Simulation summary

According to r2SCAN meta-GGA, the Mn-H pair (Mn on Mo's site and interstitial H) in Mo in Im-3m (108-site supercell) (remark: not checked against measurements; the functionals find different magnetic states; this functional magnetizes the host in some of these cells, perhaps spuriously) has a binding energy (most stable structure identified, positive for attraction and negative for repulsion) of 0.276 eV.

At the rev-vdW-DF2 level, Rh(acac)(CO)₂ adsorbed on the (211) surface of Rh precovered by O at 7.9 per nm² (1.78 nm² cell, acac: acetylacetonate) (remark: the surface itself rearranges) shows a shortest bond from adsorbate Rh to surface Rh of 2.90 Å, a shortest C–Rh bond length between adsorbate and surface of 2.28 Å, a r_max(C–C), adsorbate-internal bonds of 1.50 Å, a d_max(Rh-O) within the adsorbate of 2.06 Å, a d_max(C-O) within the adsorbate of 1.27 Å and an adsorbate Rh–C bond length of 1.86 Å.

At the HSE06 hybrid DFT level, a nearest-neighbor Si_Hf–W_Hf pair in ordered Hf₀.₅Zr₀.₅O₂ in No. 7 (an ordered alloy, in its lowest form at each charge) (remark: the supercell may bias an open shell's anisotropy; not checked against measurements) shows a lowest principal value of the defect elastic dipole, q = +1, Fermi energy at the valence-band maximum (expansion positive) of -14.9 eV, a P2 (principal elastic dipole components ordered P1 ≤ P2 ≤ P3, positive = expansive), q = +1, EF = E_VBM of -4.2 eV and an elastic dipole tensor, max. principal value (q = +1, EF at VBM, > 0 for expansion) of 7.1 eV.

At the harmonic transition-state theory on r2SCAN+rVV10//rev-vdW-DF2 level, the reaction Hf(CH3O)(MeCp)2* → Hf(CH3O)(MeCp)* + (MeCp)* on Si-terminated HfSi(210) (axes b < c < a) (remark: the same calculation in rev-vdW-DF2 missed its lab check on barriers; DFT didn't follow the whole path) shows a log10 k_fwd (s⁻¹) at 200 °C of 6.1, a log10 k_fwd (s⁻¹) at 300 °C of 7.3, a log10 k_fwd (s⁻¹) at 400 °C of 8.3 and a log10 of the site-normalized backward rate constant in s⁻¹ at unit coverages, 300 °C of 3.9.

According to r2SCAN meta-GGA, Mn substituting for Si at the (113) twin boundary in C54 TiSi2 (substituting for Si 0.5 Å from the boundary plane, one solute atom per 0.72 nm², with a the shortest axis and c the longest) (remark: not checked against measurements; the solute relaxes over 1 Å off that site) has a bulk-to-segregation-site energy difference for the solute, substitutional in bulk TiSi₂ as reference (negative = exothermic segregation) of -1.15 eV.

At the LAK on r2SCAN geometries level, a Zn atom (bonded to 4 O at 1.95 to 2.11 Å) in amorphous oxide of Ga and Zn in the atomic ratio 1:1 (defect-free, quenched sample 6) (remark: such values missed their lab check; a learned potential made the glass) shows a ⁶⁷Zn NMR quadrupolar coupling parameter C_Q of 35.8 MHz.

At the binary-encounter-Bethe (BEB) theory on G0W0 levels//ωB97X-D3(BJ) level, gaseous SiBr4 (name: silicon tetrabromide) (remark: not checked against measurements) shows a Maxwell-averaged electron ionisation rate coefficient ⟨σv⟩ at Te = 2 eV of 5e-16 m³/s, a Maxwell-averaged electron ionisation rate coefficient ⟨σv⟩ at Te = 3 eV of 4.6e-15 m³/s, a Maxwell-averaged electron ionisation rate coefficient ⟨σv⟩ at Te = 5 eV of 3e-14 m³/s and a Maxwell-averaged electron ionisation rate coefficient ⟨σv⟩ at Te = 10 eV of 1.5e-13 m³/s.

At the r2SCAN ΔSCF on r2SCAN+rVV10 geometries level, a surface Si atom (bonded to 4 Ni and Si, and to N of the adsorbate; 0.1 Å above the adsorbate-free surface's top heavy atom) beside intact adsorbed SiH2(NEt2)2 on clean (010)-oriented NiSi surface (Pnma convention, b shorter than a and c) (coverage 0.44 per nm²) (remark: its lab check passed, but had no case like this; the thin slab distorts; the surface is metastable, as it has a lower form) shows a Si 2p3/2 BE (vs. EF, one-point calibration to experiment) of 100.13 eV, a Si 2p3/2 core-level shift with respect to the substrate line of 0.57 eV, an initial-state contribution to the Si 2p3/2 core-level shift relative to the substrate peak of 0.55 eV and a final-state relaxation term in BE(Si 2p3/2) − BE(substrate Si 2p3/2) of 0.02 eV.

At the r2SCAN meta-GGA level, an extra Mo atom in amorphous GeSe (charge +2, mean over cells' lowest sites) (remark: this method missed its lab check; a learned potential made the glass) shows a nearest-neighbour distance from Mo of 2.46 Å.

At the RPBE ΔSCF on r2SCAN+rVV10 geometries level, a Cl atom (bonded to Ir of the surface) of reacted WOCl4 (split into Cl3OW (on Ir and O) and Cl (on Ir)) on (2×2) phase of fcc-site O on Ir(111) at 1/4 ML coverage (coverage 0.98 per nm²) (remark: its lab check passed, but had no case like this; other products may be lower) shows a Cl 2p3/2 BE (vs. EF, one-point calibration to experiment) of 196.98 eV.

According to PBEsol on rescaled r2SCAN geometries, a free-standing (111) slab, 1.12 nm thick, of cubic ruthenium aluminide in No. 221 (13 atomic layers, both faces Al-terminated, with 6.5 F atoms/nm² adsorbed in an ordered layer on the top face) (remark: this method missed its lab check on elements' work functions) has a mean work function φ (upper and lower surfaces) of 5.03 eV.

According to PBEsol + transition-state theory with r2SCAN vibrations, a single Si vacancy at the Si-terminated C11b-WSi₂(101) surface (ideal cut, lowest-energy termination) (remark: the same calculation in r2SCAN missed its lab check on pure metals' adatoms; this ideal face wouldn't be stable in equilibrium; may not be converged with the cell's size) has a log10 of the mass-transfer surface diffusivity δs·Ds in cm^3/s across [010] at 100 °C, stoichiometric composition of -56.9, a log10 of the mass-transfer surface diffusivity δs·Ds in cm^3/s across [010] at 300 °C, stoichiometric composition of -39.9 and a log10 of the mass-transfer surface diffusivity δs·Ds in cm^3/s across [010] at 400 °C, stoichiometric composition of -35.2.